crystal	symmetry	system	theory	remark	result
elementary step SiH2I2* + * → SiH2I* + I* on Mo(110)	-	-	harmonic transition-state theory on RPBE//rev-vdW-DF2	it probably has a faster way to split; no saddle, as the path falls straight to the products; a reactant or product has no intact minimum; further bonds break past the saddle	log10 of the reverse rate coefficient in s⁻¹ per surface site at 300 °C, for unit coverages of the reacting species 8.3
gaseous Ga(allyl)Me⁺	-	singlet, cation of: (allyl)(methyl)gallium	ωB97X-D3(BJ)	-	Hirshfeld charge of the gallium atom 0.77 e; net charge on the allyl group from Hirshfeld population analysis 0.17 e; sum of Hirshfeld atomic charges over the CH3 ligand 0.06 e
hydroxylated anatase TiO2 (001) facet with 4.7 singly coordinated OH groups per nm²	-	C atom (in C6H6N; bonded to N and 2 C) of the adsorbed product of the step OH* + aniline → NHPh* + H2O, θ = 0.78 nm⁻²	r²SCAN ΔSCF on r²SCAN+rVV10 geometries	not checked against measurements; the real surface's full reconstruction is left out; the product may have lower forms	binding-energy shift ΔEb of the C 1s photoemission peak from that of C bound to N and 2 C in gaseous benzenamine -0.63 eV; initial-state part of the C 1s shift (relative to C bonded to N and 2 C in gaseous aniline) 0.78 eV; final-state (screening) part of the C 1s shift (relative to C bonded to N and 2 C in gaseous aniline) -1.41 eV
bare C54-TiSi2(001)	-	N atom (in C8H21N2Si; bonded to H, C and Si, and to Ti of the surface; one of 2 alike) of reacted SiH2(NHtBu)2 (split into C8H21N2Si (on Si and Ti) and H (on Si)), coverage 0.64 per nm²	r²SCAN+rVV10	the thin slab distorts; the surface is metastable, as it has a lower form; other products may be lower	length of the N–H bond 1.02 Å; length of the N–C bond 1.52 Å; length of the N–Si bond 1.81 Å; interatomic distance of the N-Ti bond (adsorbate to substrate) 2.39 Å; z − z(top heavy atom of the adsorbate-free surface) 2.4 Å
CuCl2(001) slab	-	ligand transfer Cl* + Zn(C2H5)2 → C2H5* + ZnCl(C2H5), which hands C2H5 to a top Cu atom (originally bonded to 4 Cl), 1.67 nm² surface cell	RPBE//r²SCAN+rVV10	not checked against measurements; a lower magnetic state may exist; its electronic state is in doubt	initial-state adsorption energy E_ads (negative values indicate binding) 0.07 eV; energy of reaction from the isolated reactants to the adsorbed products, without desorption -0.09 eV; reaction energy from the separated reactants to the separated products, in the surface's lowest form found -0.60 eV
cubic AlNi	Pm-3m, No. 221	aluminum-on-nickel antisite defect	PBEsol + dilute-defect thermodynamics with r²SCAN vibrations	not checked against measurements	base-10 logarithm of the equilibrium number of defects per lattice site at 400 °C in the stoichiometric compound -14.5; log₁₀ of the thermal-equilibrium defect concentration per lattice site at 400 °C for an 0.2 at.% Al excess -8.6; log₁₀ of the thermal-equilibrium defect concentration per lattice site at 400 °C for an 0.2 at.% Ni excess -17.4
Ti_Mo with adjacent adsorbed H in monolayer 2H-MoTe2 without substrate	-	-	r²SCAN+rVV10	the same atoms are lower as another defect; such values missed their lab check	(+/0) level relative to the valence band maximum -0.15 eV; (+/0) level's depth below the conduction band minimum 1.33 eV; defect level ε(+1/0) with respect to the vacuum level -5.23 eV; (0/−) level relative to the valence band maximum 0.47 eV; (0/−) level's depth below the conduction band minimum 0.70 eV; defect level ε(0/-1) with respect to the vacuum level -4.60 eV
aqueous deprotonation step [Si(H2SiO4)(OH)3]⁻ → [SiO(H2SiO4)(OH)2]²⁻ + H⁺	-	ligand, in any protonation state: silicate	PBE0-D3(BJ)/SMD//B3LYP-D4 with 12 explicit outer waters	the same calculation in ωB97M-V/SMD missed its lab check; the method's mean absolute error on like measurements is 2.2 log units	acid dissociation constant (pKa) at 25 °C 11.6
hydroxylated m-ZrO2(-111) with 4.5 bridging OH/nm²	-	tetrakis(dimethylamido)hafnium adsorbed on a full inhibitor layer of butanal (bound by butanal + H* → C4H9O*; 3.0 per nm²), 1.33 nm² supercell	r²SCAN+rVV10	not checked against measurements	molecular adsorption energy (negative if bound) -0.80 eV
I loss from TaCl4I⁺ to give TaCl4⁺ in the gas phase	-	-	ωB97M-V//ωB97X-D3(BJ)	not checked against measurements	dissociation energy at 0 K 0.06 eV
monoclinic ordered Sc0.125Al0.875N	Cm, No. 8	tungsten at the aluminum position, ordered compound, not a random alloy, Wyckoff site 2a, 4 × N at d_avg = 1.91 Å	HSE06	-	ZPL energy for electron capture by the +2 charge state 2.90 eV; Franck–Condon shift for electron capture at charge +2 0.75 eV; ⟨ħω⟩ (e⁻ capture, initial q = +2) 88 meV; Huang–Rhys factor (lower bound) for electron capture in the +2 charge state 8.5; classical barrier for nonradiative electron capture in the +2 charge state 1.55 eV; vertical emission energy for radiative electron capture by the +2 state 2.15 eV
Si/Ti-terminated Ti5Si3(0001) with one Ti atom 5.1 Å below the surface replaced by N	-	structural relaxation displaces nitrogen from the site	RPBE on rescaled rev-vdW-DF2 geometries	the same calculation in rev-vdW-DF2 missed its lab check on pure metals	E_subst for N replacing Ti, with μ(N) = E(NH3, gas) − (3/2)E(H2, gas) and μ(Ti) = E(solid Ti) per atom 1.28 eV
an isolated pair of neutral He and Cd atoms	-	lowest electronic state found, relative to the separate atoms	scalar-relativistic Hartree-Fock	not checked against measurements	interaction energy ΔE_int at 0.7 Å 79.43 eV; interaction energy ΔE_int at 0.8 Å 51.70 eV; interaction energy ΔE_int at 0.9 Å 34.30 eV; interaction energy ΔE_int at 1 Å 22.82 eV; interaction energy ΔE_int at 1.1 Å 15.33 eV; interaction energy ΔE_int at 1.2 Å 10.46 eV
β-Si3N4(0001) (NH2: 6.0 nm⁻², NH: 6.0 nm⁻²)	-	etch step (*N)2(*NH)SiF + PF5(g) → (*N)2SiF2···*NH(PF4) (PF5 adding across the Si-N back bond (to *NH)), 1.50 nm² surface cell	r²SCAN+rVV10	-	ZPE correction to the reactant adsorption energy 0.02 eV
the reaction Mo(OH)* → Mo* + OH* on Mo/Si-terminated tetragonal MoSi2(110)	-	-	harmonic transition-state theory on rev-vdW-DF2	this method missed its lab check on barriers	log10 of the forward rate constant in s⁻¹ at 200 °C 2.5; log10 of the forward rate constant in s⁻¹ at 300 °C 4.1; log10 of the forward rate constant in s⁻¹ at 400 °C 5.3; log10 of the reverse rate coefficient in s⁻¹ per surface site at 300 °C, for unit coverages of the reacting species 10.9
a shorted capacitor of polar (Pca21) ZrO2 (001) between W-ended WN(0001) electrodes	-	8 cation planes thick, NiAs-type WN strained to fit the film, abrupt single-domain model, polarization counted from cubic fluorite	PBEsol with a finer k-mesh on r²SCAN+rVV10 geometries	the same calculation in HSE06 missed its lab check; the electrode is strained by up to 6.8%	n-type Schottky barrier with polarisation pointing away from the interface 1.69 eV; electron barrier height for polarization directed toward the interface 1.65 eV; hole barrier Φh at the interface with negative bound polarization charge 2.18 eV; EF − EV at the interface that the polarisation points towards 2.22 eV
Si(100)-(2×1), with one Cl on each dimer atom	-	N atom (in C4H12N2Sn; bonded to 2 C and Sn; N-C 1.44 to 1.45 Å, N-Sn 2.02 Å) of reacted Sn(NMe2)4 (split into C4H12Cl2N2Sn (with Cl2 from the slab, with no bond to the surface) and 2 × C2H6N (on Si)), coverage 0.85 per nm²	PBEsol ΔSCF on r²SCAN+rVV10 geometries	its lab check passed, but had no case like this; other products may be lower	N 1s BE (vs. E_vac of the adsorbate-free surface, one-point calibration to experiment) 403.61 eV
gas-phase dissociation AlCl(OiPr) → AlCl + OiPr	-	-	r²SCAN-D4//ωB97X-D3(BJ)	not checked against measurements	BDE(0 K) 3.01 eV
nitrogen substituting for oxygen in amorphous InGaZnO4 generated with a cooling rate of 270 K/ps	-	EF = EC, relative to ½N2 and ½O2, O site bonded in the pristine host to Zn at 1.89, 1.95 and 2.10 Å and In at 2.17 Å	HISS	a learned potential made the glass; not checked against measurements, and a related check on crystals missed; one site in one model	E_form, charge state +1 5.90 eV; E_form, charge state -1 3.15 eV
P21/c monoclinic phase of HfO2 with Y dopants on 6.25% of cation sites and Nb co-dopants on 6.25%	-	zero external stress, random alloy modelled by one Hf28Y2Nb2O64 SQS	PBEsol	not checked against measurements	shortest edge length of the pseudo-cubic unit cell 5.108 Å; intermediate pseudo-cubic cell parameter 5.185 Å; length of the longest pseudocubic cell edge 5.279 Å
clean (010) face of orthorhombic NiSi (Pnma, shortest axis b)	-	surface Ni atom (bonded to 4 Si, and to C and Ga of the adsorbate; 0.5 Å above the adsorbate-free surface's top heavy atom) beside intact adsorbed GaMe3, θ = 0.89 nm⁻²	r²SCAN on r²SCAN+rVV10 geometries	the thin slab distorts; the surface is metastable, as it has a lower form; at best metastable, as a reacted form is lower	ground-state Bader charge of Ni -0.28 e; final-state partial charge on Ni from Bader analysis, including the charge of the core hole 0.05 e
beta-Ga2O3	-	hydrogen at the oxygen position, 3-fold O site (bonded to 2 tetrahedral Ga), q = +1, without phonon–carrier scattering, defect density 1e20 cm⁻³	HSE06 (partly with r²SCAN force constants) + T-matrix and Boltzmann transport	the same calculation in r2SCAN missed its lab check on dopants that give free carriers; the defect's scattering is probably a little low	mean phonon relaxation rate due to defect scattering at 1.5 THz 0.93 ns⁻¹; mean phonon relaxation rate due to defect scattering at 2 THz 3.1 ns⁻¹; mean phonon relaxation rate due to defect scattering at 3 THz 32 ns⁻¹; mean phonon relaxation rate due to defect scattering at 4 THz 48 ns⁻¹; mean phonon relaxation rate due to defect scattering at 6 THz 50 ns⁻¹
C guest atom in an interstitial hole of the asymmetric 86° (8 -9 1 5)/(4 -3 -1 -15) grain boundary of A3 (hcp) Ru	-	84 sites prescreened with a machine-learned potential, this one at rank 80 from the most stable, 0.97 solute atoms per square nanometre	r²SCAN	not checked against measurements	segregation energy relative to the most stable bulk Ru site (negative = bound) 0.80 eV
bond scission step Si(CH3)2(OC(CF3)(CHC(CF3)(O)))(ad) → Si(CH3)(OC(CF3)(CHC(CF3)(O)))(ad) + CH3(ad) at the (111) face of Ir	-	-	r²SCAN+rVV10//rev-vdW-DF2	the same calculation in rev-vdW-DF2 missed its lab check	energy barrier for the surface reaction from the adsorbed initial state 0.35 eV